Calculated properties

[r²SCAN] Ba2SbO5 [Pnma]: resistivity times mean free path along worst axis = 117 ×10⁻¹⁶ Ω m², spin polarisation of current = -100 %